First-principles data

| crystal | symmetry | case | method | remark | isotropic ¹⁷O hyperfine constant A_iso [MHz] | anisotropic part b of the ¹⁷O hyperfine interaction (A∥ = a_iso + 2b) [MHz] |
|---|---|---|---|---|---|---|
| monoclinic HfO2 | P21/c | In on Hf's site next to S on O's site, charge 0, spin 1/2, on the O site with 3 Hf at a mean 2.08 Å, about C1 symmetry, nucleus: O with 3 Hf at 2.08 to 2.14 Å, 2.99 Å from the atom with the most spin | r2SCAN on HSE06 geometries | this charge is never the stable one; in a test radical the isotropic part was over 25% off the all-electron value | -8.53 | -4.47 |
| monoclinic ZrO2 | P21/c | Ge on Zr's site next to Ge on Zr's site, charge +1, spin 1/2, about Ci symmetry, nucleus: O with 1 Ge at 1.85 Å and 2 Zr at 2.26 to 2.73 Å, with the most spin, mean of 2 alike | r2SCAN on HSE06 geometries | in a test radical the isotropic part was over 25% off the all-electron value | -110 | -76.1 |